Simulation summary

r2SCAN+rVV10 run on (001) ordered Sn0.75Ge0.25Se surface (Pmc21, orthorhombic), against: TiO2 (remark: from the mean of two unlike faces) finished: semilocal ionisation energy = 4.69 eV, semilocal electron affinity = 3.79 eV
r2SCAN+rVV10 run on (11-1) Ca2O7P2 surface (C2/c, monoclinic) finished: semilocal ionisation energy = 6.69 eV, semilocal electron affinity = 0.67 eV
r2SCAN+rVV10 run on (111) antifluorite Rb2Te surface (Fm-3m, cubic) finished: semilocal ionisation energy = 3.47 eV, semilocal electron affinity = 1.26 eV [experiment: Rb2Te (phase not stated): ionisation energy = 3.7 eV (photoemission threshold), electron affinity = 0.5 eV]
r2SCAN+rVV10 run on (001) Al5CsSb4Te2 surface (I-4m2, tetragonal) finished: semilocal ionisation energy = 1.71 eV, semilocal electron affinity = 0.33 eV
r2SCAN+rVV10 run on (001) F7H12N3O6Ti4 surface (C2, monoclinic) finished: semilocal ionisation energy = 8.20 eV, semilocal electron affinity = 5.88 eV
r2SCAN+rVV10 run on (110) HfN6Re2 surface (Pbcn, orthorhombic) (remark: about 1.6 eV more on a face of like energy) finished: semilocal ionisation energy = 6.48 eV, semilocal electron affinity = 5.10 eV
r2SCAN+rVV10 run on (001) AsCs3GeLi2P2 surface (P-1, triclinic), against: water finished: semilocal ionisation energy = 1.47 eV, semilocal electron affinity = 0.17 eV
r2SCAN+rVV10 run on (001) F2Ga5InO8 surface (C2/m, monoclinic), atoms: as cut finished: semilocal ionisation energy = 9.37 eV, semilocal electron affinity = 6.74 eV